Q: What does rev-vdW-DF2 give for CsGaI4 in P42/nmc?
A: The density is 3.92 g/cm³ and the energy above competing phases is 51 meV/atom.

Q: What does r2SCAN meta-GGA give for the molybdenum beryllium boride MoBeB in Cmcm, no. 63?
A: The density is 6.31 g/cm³, the energy above competing phases is 185 meV/atom, the cohesive energy is 5.43 eV/atom and the states at Fermi level is 0.42 per eV per atom.